Simulation summary

Within SevenNet-0 (machine-learned potential), YZnNiGe2 (space group I-4m2) is found to have a minimum optical phonon frequency ω$_{min}$ at the Γ point (imaginary modes negative) of -56.17 cm⁻¹.

Within r2SCAN meta-GGA, Mg$_{10}$ZrHf (space group C2/m) is found to have a DOS within ~0.4 eV of E$_{F}$ of 0.601 states/eV per atom, a highest Gamma-point phonon wavenumber of the calculated cell of 278.9 cm⁻¹ and an alloy formation enthalpy from the Cmmm parent compounds HfMg$_{5}$ and ZrMg$_{5}$ of 0.307 meV atom⁻¹.

Hf$_{2}$SSe$_{2}$Te (space group P3m1) was studied in rev-vdW-DF2, where its ΔE$_{f}$ equals -1.39 eV/atom.

Within r2SCAN+D3(BJ), Ru$_{4}$NbHfTi$_{2}$ (space group P4/mmm) is found to have a computed energy band gap of 0.00 eV.

WNb$_{3}$Ta$_{2}$ (space group R$\bar{3}$m) was studied in DFT (PBEsol) (remark: without LO-TO splitting), where its highest optical phonon frequency at Γ equals 364 cm⁻¹.

Within PBEsol+U, Fe$_{2}$Sb$_{2}$O$_{7}$ (space group C2/m) (remark: not the ground state) is found to have a total magnetic moment per atom of 0.73 Bohr magnetons per atom.

Within HSEsol, Co$_{2}$NbMg (space group P4/mmm) is found to have a total magnetic moment per atom of 0.50 Bohr magnetons per atom.

Within DFT-LDA, VNO (space group P2$_{1}$/c) is found to have a harmonic mean of the directional hole effective masses of 0.736 m0.

Within SG4, Cu$_{3}$PSe$_{4}$ (space group P$\bar{4}$3m) is found to have a DOS within ~0.2 eV of E$_{F}$ of 0.338 states/eV per atom.

NbAl2 (space group P6/mmm) was studied in DFT (PBEsol), where its minimum optical phonon frequency ω$_{min}$ at the Γ point (imaginary modes negative) equals 106.4 cm⁻¹.

Within DFT (PBEsol), Rb2K3NaF6 (space group C2) is found to have a volume per atom of 19.7 A^3/atom.

Within mBJ, GaCsC$_{2}$S$_{6}$ (space group R$\bar{3}$) is found to have an electron band mass of 0.91 m0.

Within r2SCAN meta-GGA, Al$_{3}$Co$_{2}$Nb$_{3}$ (space group P$\bar{6}$2m) (using the Nb$_{3}$Co$_{2}$In$_{3}$ cell parameters) is found to have a mean nearest-neighbour (NN) spacing of 2.706 angstrom and an average distance from the Al site to its 12 nearest neighbors of 2.970 angstrom.

Al$_{2}$ZnAgY (space group I4mm) was studied in DFT (PBEsol), where its bulk elastic modulus equals 91 GPa.

Within DFT-LDA, CuWTi (space group P4/nmm) ((110)-plane biaxial strain: +3.6%) is found to have a DOS within ~0.2 eV of E$_{F}$ of 0.573 states/eV per atom.

Ca$_{3}$BaSe$_{4}$ (space group P4/mmm) (under an applied pressure of 2 GPa) was studied in HSE06 hybrid DFT, where its computed smallest direct gap equals 2.729 eV.